Crystal	Symmetry	experiment	Method	Remark	Result
Ag3In2BiO6	C2/m	-	r2SCAN+rVV10	-	Hill-averaged shear modulus GH 25.66 GPa; E_VRH 71.87 GPa; ν_VRH 0.401; longitudinal sound velocity vl (polycrystalline) 4.514 km/s; transverse sound velocity vt of the polycrystalline aggregate 1.838 km/s; elastic Debye temperature θD 247.8 K
TiSn₃S₄Se₄	R3m	-	PET-OMat-S (machine-learned potential)	-	Hill-averaged shear modulus GH 22.20 GPa; E_VRH 55.33 GPa; elastic tensor component C11 69.90 GPa; elastic tensor component C12 22.65 GPa; elastic tensor component C13 17.42 GPa; elastic tensor component C33 72.61 GPa
Al2PAs	R3m	-	SevenNet-0 (machine-learned potential)	-	Hill-averaged shear modulus GH 36.18 GPa; E_VRH 94.72 GPa; elastic tensor component C11 134.7 GPa; elastic tensor component C12 57.53 GPa; elastic tensor component C13 52.53 GPa; elastic tensor component C33 149.9 GPa
NaScNCl	R3m	-	PET-MAD-S 1.6 (machine-learned potential)	-	Hill-averaged shear modulus GH 48.29 GPa; E_VRH 117.2 GPa; ν_VRH 0.213; longitudinal sound velocity vl (polycrystalline) 6.583 km/s; transverse sound velocity vt of the polycrystalline aggregate 3.973 km/s; elastic Debye temperature θD 519.7 K
ordered WSi₀.₅Ge₁.₅	Amm2	-	PET-MAD-S 1.6 (machine-learned potential)	-	Hill-averaged shear modulus GH 145.2 GPa; E_VRH 344.2 GPa
TaVN₂	Imm2	-	PBEsol	-	Hill-averaged shear modulus GH 252.6 GPa; E_VRH 612.8 GPa; ν_VRH 0.213; longitudinal sound velocity vl (polycrystalline) 7.852 km/s; transverse sound velocity vt of the polycrystalline aggregate 4.742 km/s; elastic Debye temperature θD 734.2 K
Li2GaAlO4	C2/m	-	PBE	-	Hill-averaged shear modulus GH 83.32 GPa; E_VRH 206.6 GPa
ordered Mg₀.₈Zn₀.₂O	C2/m	-	rigid-ion Morse (force field)	-	Hill-averaged shear modulus GH 103.0 GPa; E_VRH 257.8 GPa
CdCrSe₂	R3m	-	PET-OMat-S (machine-learned potential)	-	Hill-averaged shear modulus GH 6.92 GPa; E_VRH 19.80 GPa; elastic tensor component C11 64.77 GPa; elastic tensor component C12 43.95 GPa; elastic tensor component C13 37.68 GPa; elastic tensor component C33 65.15 GPa
Ti₂GeO₆	C2	-	rigid-ion Morse (force field)	doubtful	Hill-averaged shear modulus GH 18.61 GPa; E_VRH 52.41 GPa; maximum zone-centre phonon frequency ω_max of the modelled cell 1006 cm^-1; enthalpy of mixing ΔH_mix from the P3221 end members GeO₂ and TiO₂ 1.008 meV atom⁻¹; ν_VRH 0.408; longitudinal sound velocity vl (polycrystalline) 6.728 km/s
Ru₂Fe₂PdNi₃	P4mm	-	MACE-MPA-0 (machine-learned potential)	-	Hill-averaged shear modulus GH 91.88 GPa; E_VRH 240.3 GPa; elastic tensor component C11 323.4 GPa; elastic tensor component C12 113.2 GPa; elastic tensor component C13 175.5 GPa; elastic tensor component C33 304.9 GPa
rock-salt GaAs	Fm-3m	GaAs (F-43m): shear modulus = 47 GPa (polycrystal, 298 K), Young's modulus = 123 GPa; GaAs (sphalerite, F-43m): Poisson's ratio = 0.29	GFN1-xTB (tight binding)	-	Hill-averaged shear modulus GH 25.48 GPa; E_VRH 68.13 GPa; elastic tensor component C11 130.2 GPa; elastic tensor component C12 39.41 GPa; elastic tensor component C44 16.95 GPa; ν_VRH 0.337
HfZrNbN₃	Imm2	-	PET-OMAD-S (machine-learned potential)	-	Hill-averaged shear modulus GH 139.5 GPa; E_VRH 355.1 GPa; ν_VRH 0.273; longitudinal sound velocity vl (polycrystalline) 6.689 km/s; transverse sound velocity vt of the polycrystalline aggregate 3.740 km/s; elastic Debye temperature θD 553.6 K
In₂Ga₃AlAsP₅	Cm	-	GFN1-xTB (tight binding)	-	Hill-averaged shear modulus GH 33.21 GPa; E_VRH 86.02 GPa; maximum zone-centre phonon frequency ω_max of the modelled cell 410.0 cm^-1; ν_VRH 0.295; Vickers hardness predicted by an empirical model 5.014 GPa; longitudinal sound velocity vl (polycrystalline) 5.258 km/s
Zn4TeSe3	P-43m	-	SevenNet-0 (machine-learned potential)	-	Hill-averaged shear modulus GH 18.27 GPa; E_VRH 49.23 GPa; maximum zone-centre phonon frequency ω_max of the modelled cell 178.6 cm^-1; enthalpy of mixing ΔH_mix from the F4̄3m end members ZnTe and ZnSe 15.86 meV atom⁻¹
ordered CdTe₀.₂₅S₀.₇₅	P4̄3m	-	CHGNet 0.3.0+D3(BJ) (machine-learned potential)	-	Hill-averaged shear modulus GH 7.57 GPa; E_VRH 21.66 GPa; enthalpy of mixing ΔH_mix from the F4̄3m end members CdTe and CdS 15.69 meV atom⁻¹; ν_VRH 0.430; longitudinal sound velocity vl (polycrystalline) 3.482 km/s; transverse sound velocity vt of the polycrystalline aggregate 1.220 km/s
TaCrAlC	P3̄m1	-	PET-OMat-S (machine-learned potential)	-	Hill-averaged shear modulus GH 112.8 GPa; E_VRH 277.5 GPa; elastic tensor component C11 318.1 GPa; elastic tensor component C12 93.73 GPa; elastic tensor component C13 109.5 GPa; elastic tensor component C33 278.7 GPa
MgCdZn₂S₄	R3m	-	MACE-MPA-0 (machine-learned potential)	-	Hill-averaged shear modulus GH 22.68 GPa; E_VRH 60.36 GPa; elastic tensor component C11 91.24 GPa; elastic tensor component C12 46.32 GPa; elastic tensor component C13 37.16 GPa; elastic tensor component C33 112.5 GPa
Hf2ZrS4Se2	C2/m	-	PBE+D3(BJ)	-	Hill-averaged shear modulus GH 27.50 GPa; E_VRH 66.61 GPa; ν_VRH 0.211
ordered Sc₀.₅Al₀.₅N	Pmmn	-	PET-OMat-S+D3(BJ) (machine-learned potential)	-	Hill-averaged shear modulus GH 162.0 GPa; E_VRH 394.2 GPa; ν_VRH 0.217; longitudinal sound velocity vl (polycrystalline) 10.28 km/s; transverse sound velocity vt of the polycrystalline aggregate 6.183 km/s; elastic Debye temperature θD 951.6 K
ordered Nb₀.₇₅Ta₀.₂₅Al₂	Cm	-	PET-OMAD-S (machine-learned potential)	-	Hill-averaged shear modulus GH 65.92 GPa; E_VRH 169.0 GPa; maximum zone-centre phonon frequency ω_max of the modelled cell 401.1 cm^-1
CoNiCu	C2/m	-	PET-OMat-S (machine-learned potential)	-	Hill-averaged shear modulus GH 76.82 GPa; E_VRH 201.1 GPa; ν_VRH 0.308; longitudinal sound velocity vl (polycrystalline) 5.552 km/s; transverse sound velocity vt of the polycrystalline aggregate 2.922 km/s; elastic Debye temperature θD 435.5 K
Hf5C2N3	C2/m	-	PET-OMat-S (machine-learned potential)	-	Hill-averaged shear modulus GH 161.3 GPa; E_VRH 397.2 GPa
HfSn₃Se₈	P3̄m1	-	PBE+D3(BJ)	-	Hill-averaged shear modulus GH 18.68 GPa; E_VRH 47.40 GPa; elastic tensor component C11 96.11 GPa; elastic tensor component C12 30.36 GPa; elastic tensor component C13 17.27 GPa; elastic tensor component C33 32.75 GPa
ordered Sn₀.₅Si₀.₅O₂	I4₁md	-	MACE-MPA-0+D3(BJ) (machine-learned potential)	-	Hill-averaged shear modulus GH 89.93 GPa; E_VRH 237.3 GPa; maximum zone-centre phonon frequency ω_max of the modelled cell 865.5 cm^-1; ν_VRH 0.320; longitudinal sound velocity vl (polycrystalline) 7.674 km/s; transverse sound velocity vt of the polycrystalline aggregate 3.952 km/s
ordered Zr₀.₅Ti₀.₅Cu	P4/mmm	-	MACE-MPA-0 (machine-learned potential)	-	Hill-averaged shear modulus GH 27.52 GPa; E_VRH 75.97 GPa; elastic tensor component C11 116.2 GPa; elastic tensor component C12 105.8 GPa; elastic tensor component C13 93.16 GPa; elastic tensor component C33 136.5 GPa
Sn3SiO8	P2	-	rigid-ion Morse (force field)	-	Hill-averaged shear modulus GH 99.27 GPa; E_VRH 258.1 GPa; maximum zone-centre phonon frequency ω_max of the modelled cell 874.8 cm^-1; ν_VRH 0.300; longitudinal sound velocity vl (polycrystalline) 7.321 km/s; transverse sound velocity vt of the polycrystalline aggregate 3.914 km/s
Hf₂N₂ClBr	R3m	-	MACE-MPA-0+D3(BJ) (machine-learned potential)	-	Hill-averaged shear modulus GH 24.68 GPa; E_VRH 64.15 GPa; elastic tensor component C11 172.0 GPa; elastic tensor component C12 91.33 GPa; elastic tensor component C13 16.93 GPa; elastic tensor component C33 39.99 GPa
Ga₂AlInO₆	Cm	-	MACE-MPA-0 (machine-learned potential)	-	Hill-averaged shear modulus GH 64.22 GPa; E_VRH 167.3 GPa; maximum zone-centre phonon frequency ω_max of the modelled cell 739.7 cm^-1; enthalpy of mixing ΔH_mix from the Cm end members GaAlO₃ and GaInO₃ -19.79 meV atom⁻¹; ν_VRH 0.302; longitudinal sound velocity vl (polycrystalline) 6.478 km/s
Ag2In3	P-3m1	-	PET-OMat-S (machine-learned potential)	-	Hill-averaged shear modulus GH 5.61 GPa; E_VRH 16.26 GPa; elastic tensor component C11 58.86 GPa; elastic tensor component C12 51.00 GPa; elastic tensor component C13 42.67 GPa; elastic tensor component C33 84.59 GPa
ordered PbSi₁.₅Ge₂.₅	C2	-	PET-OMat-S (machine-learned potential)	-	Hill-averaged shear modulus GH 33.56 GPa; E_VRH 83.26 GPa; maximum zone-centre phonon frequency ω_max of the modelled cell 362.5 cm^-1
PbFe₂S₃	Cmcm	-	SevenNet-0 (machine-learned potential)	doubtful: it relaxed to a cell whose proportions differ from the given one's by over 8%	Hill-averaged shear modulus GH 11.99 GPa; E_VRH 30.22 GPa; maximum zone-centre phonon frequency ω_max of the modelled cell 382.6 cm^-1; ν_VRH 0.260; longitudinal sound velocity vl (polycrystalline) 2.603 km/s; transverse sound velocity vt of the polycrystalline aggregate 1.482 km/s